Within r2SCAN with HSE06 band edges, crystalline Mo3ZrN4 on amorphous HfO2 (remark: a learned potential made the glass; doubtful) is found to have a p-SBH of 4.216 eV.